Formula  Space group  Method  Shortest interatomic distance involving Zn [Å]
F4 Mn1 Zn1  No. 15  r²SCAN  1.960